Compound & Space group & Case & Method & Surface energy per unit area [J/m2] \\
\hline
AlMnSi(010) surface & Pnma & thickness t = 9.1 Å & PBEsol & 2.67 \\